monoclinic CuCaSbSe₃ (P2₁/m, No. 11) was studied in r2SCAN shifted to the HSE06 gap, where its refractive index extrapolated to infinite wavelength equals 3.20, its optical permittivity ε_opt equals 10.2, its optical constant n at 589 nm equals 3.96, its long-wavelength birefringence equals 0.079, its double refraction for 589 nm light equals 0.323 and its photon energy hν at the 1 per micron onset of direct absorption equals 1.86 eV.